Calculated properties

According to r2SCAN, Ti3Pd2Si3 (Cmcm) (remark: metallic, and in good metals electrons carry most of the heat) has a bulk over shear modulus of 2.20, a longitudinal sound speed of 6.62 km/s, a transverse sound speed of 3.52 km/s, a mean sound speed of 3.94 km/s, a Debye temperature of 476 K and a minimum lattice thermal conductivity of 1.3 W/(m K).

At the r2SCAN level, Ca2MgIr4Ge3 (P-4m2) (remark: metallic, and in good metals electrons carry most of the heat) shows a bulk over shear modulus of 2.83, a longitudinal sound speed of 4.50 km/s, a transverse sound speed of 2.21 km/s, a mean sound speed of 2.48 km/s, a Debye temperature of 281 K and a minimum lattice thermal conductivity of 0.72 W/(m K).